DFT results

| crystal | symmetry | system | method | remark | result |
|---|---|---|---|---|---|
| HfZrO4 | Pc | yttrium atom occupying a zirconium lattice site next to interstitial hydrogen (Y(Zr)–H(i)), μ_tot(q = 0) = 0 μB, μ_tot(q = -1) = 1 μB | HSE06 | one charge is never the lowest (negative U); the host also self-traps holes; such energies were too low in their lab check | vertical emission energy for radiative capture of a hole by the defect in charge state -1 4.23 eV |
| monoclinic HfO2 | - | interstitial tungsten (W(i)), μ_tot(q = -1) = 1 μB, μ_tot(q = -2) = 0 μB | HSE06 | the host also self-traps holes; such energies were too low in their lab check | vertical emission energy for radiative capture of a hole by the defect in charge state -2 4.31 eV |